When MgCu$_2$ (space group Fd-3m) (pressure: 20 GPa) is calculated with GGA-PBEsol, the lowest optical phonon at the zone centre (negative if imaginary) is 108.8 cm⁻¹.
We ran TPSS on Ta2NbSi6 (space group C222) (-3% biaxial strain in the (001) plane) and found that its density of states within about 0.2 eV of the Fermi level is 0.406 states/eV per atom.
When ordered Sn$_{0.5}$Ge$_{0.25}$Si$_{0.25}$ (space group P3m1) is calculated with GGA-PBE, the calculated band gap is 0.00 eV.
We ran DFT-LDA on In$_2$GaPAs$_2$ (space group Cm) and found that its volume is 24.8 Å³/atom.